DFT results

With DFT (PBEsol), we obtain for a (311)-oriented surface of fcc Pt (4.7-Å-thick slab) a density of states within about 0.2 eV of the Fermi energy of 1.478 states/eV per atom.